Simulation summary

crystal & symmetry & system & theory & γ$_{surf}$ [J m⁻²] \\
\hline
Cu$_{4}$AgI$_{5}$ & I$\bar{4}$ & (211) slab & r2SCAN meta-GGA & 0.16 \\